| Formula | Space group | System | Method | Remark | Result |
|---|---|---|---|---|---|
| bare AlN(10-10) | - | etch step *NH2 + *NH → *N + NH3(g) (NH3 forming from NH2 and a neighbouring NH; once the site has reacted with 3 HCl), 0.93 nm² cell | transition-state theory on RPBE//r2SCAN+rVV10 | not checked against measurements; the initial surface may have a lower form; the products lie above the transition state | log10 of the rate constant for crossing the barrier (in s⁻¹) at 25 °C -33.7; log10 of the rate constant for crossing the barrier (in s⁻¹) at 250 °C -13.4; log10 of the rate constant for crossing the barrier (in s⁻¹) at 600 °C -2.5 |
| In$_2$O$_3$ with an amorphous structure | - | In atom (neighbours O at 2.11, 2.14, 2.20, 2.20 and 2.23 Å; H at 1.90 Å; nearest metal In at 3.11 Å; 1.9 Å from the defect) at interstitial H (charge -1; as H on metal; nearest metals In at 1.9 Å, In at 2.0 Å, In at 2.8 Å, In at 2.8 Å and In at 3.3 Å) | LAK ΔSCF on r2SCAN geometries | not checked against measurements; a learned potential made the glass; usually not the lowest form at this charge; without the cell's charged background, about 0.2 eV higher per unit of positive charge | ΔBE(In 3d) relative to the In mean in the defect-free film -0.40 eV |
| the aqueous cleavage of the Si-O bond of Si(OH)3-OH by H2F3⁻ | - | 3 further explicit waters, etchant at 1 mol/L, associative path | B3LYP-D4/C-PCM | this method missed its lab check | ΔG at 25 °C from the lower to the upper of the two points defining the ωB97M-V barrier 54.6 kJ mol⁻¹ |
| amorphous InGaZnO4 (cooled at 3 K/ps) | - | Ga atom (bonded to 4 O; 2.87 Å from the defect) at an O vacancy (charge +2; the missing O was bonded to 1 In, 1 Ga and 2 Zn; nearest metals Zn at 2.1 Å, Zn at 2.2 Å, Ga at 2.2 Å, In at 2.3 Å and Ga at 2.9 Å) | HSE06 on r2SCAN geometries | such values missed their lab check; a learned potential made the glass | C_Q(⁷¹Ga) 16.7 MHz |
| rutile TiO2 | P42/mnm | Pt on Ti's site, with the pure elements as reservoirs | hybrid DFT (HSE06) | a hybrid suits this metal reservoir poorly; not checked against measurements | formation energy with the Fermi level at midgap 8.10 eV; defect charge state q (E$_F$ at midgap) 0.00 e; defect formation energy ΔH$_D$,q (q = +2, E$_F$ = E$_V$) 6.98 eV; defect formation energy ΔH$_D$,q (q = +1, E$_F$ = E$_V$) 7.42 eV; defect formation energy ΔH$_D$,q (q = 0, E$_F$ = E$_V$) 8.10 eV; defect formation energy ΔH$_D$,q (q = -1, E$_F$ = E$_V$) 11.03 eV |
| Al$_3$Ti | I4/mmm, no. 139 | cobalt diffusion by exchange with a vacancy, substitutional on the Al site, paired with V_Al | optB86b-vdW on r2SCAN geometries | not checked against measurements; the host rearranges differently round the pair and the lone vacancy | vacancy–solute binding energy, positive for attraction 0.30 eV |
| amorphous HfO$_2$ surface bearing 6.7 OH groups per nm² | - | reaction O-H* + Hf(MeCp)2Me2 → O-Hf(MeCp)2Me* + CH4 (Hf(MeCp)2Me2 = dimethylbis(methylcyclopentadienyl)hafnium) at a full inhibitor layer of bis(dimethylamino)dimethylsilane (bound by SiMe2(NMe2)2 + H* → SiC4H12N* + C2H7N; 1.7 per nm²), 1.19 nm² supercell, gas pressure 10 Pa | transition-state theory on rev-vdW-DF2//r2SCAN+rVV10 | not checked against measurements; crowded by its periodic images; one patch of a glass that a learned potential made; with estimated vibrations | Arrhenius activation energy E$_a$ with the adsorbed state as initial state, T = 250 °C 1.84 eV; log10 of the first-order rate constant for reaction of the adsorbed species, in s⁻¹, at 250 °C -6.4 |
| NH adsorbed on the clean Rh(111) surface | - | non-dissociative adsorption, θ = 1.01 nm⁻² | vdW-DF2 | the same calculation in r2SCAN+rVV10 missed its lab check | E$_{ads}$ (negative for stable adsorption) -4.07 eV |
| 180°-twisted PtSe$_2$ bilayer with AbC AcB stacking | - | stacking read from the bottom up, capitals denote anions, perpendicular displacement field D/ε0, positive from bottom to top, ions clamped | HSE06 on r2SCAN+rVV10 geometries | not checked against measurements | calculated E$_g$ at -2 V/nm 1.207 eV; calculated E$_g$ at 0 V/nm 1.224 eV; calculated E$_g$ at 2 V/nm 1.226 eV |
| gaseous FeI(CO)2 | - | name: dicarbonyliodoiron | B2GP-PLYP-D3(BJ)//ωB97X-D3(BJ) | not checked against measurements | VIE 8.21 eV; adiabatic ionization energy 7.85 eV; electron affinity (adiabatic) 1.99 eV |
| C dangling-bond center (C occupying an outermost-layer Si site, three back bonds to C) near the interface in model 4 of SiO$_2$ on the (0001) and (000-1) faces of 4H-SiC | - | 0.9 Å into the 4H-SiC from interface 1, the Si face, (0001), of 4H-SiC against SiO2, total charge 0, reaction: C• + H2 → C-H + H | DFT (r2SCAN) | one path at one site in one model; the same calculation in HSE06 missed its lab check | forward activation energy 0.56 eV; energy of the transition state relative to the final state 0.10 eV; energy change of the reaction (products minus reactants) 0.46 eV |
| amorphous Si$_3$N$_4$ surface with 4.3 NH$_2$ nm⁻² and 4.3 NH nm⁻² | - | bis(acetylacetonato)dioxomolybdenum adsorbed on a full inhibitor layer of acetic acid (bound by AcOH + NH2* → C2H3O2* + NH3; 4.3 per nm²), less one molecule per cell,, 1.16 nm² supercell, gas pressure 10 Pa | transition-state theory on rev-vdW-DF2//r2SCAN+rVV10 | not checked against measurements; crowded by its periodic images; one patch of a glass that a learned potential made; the slab has a lower form; with estimated vibrations | log₁₀ of the equilibrium fractional surface coverage of the undissociated molecule at 250 °C, reactions excluded -6.9 |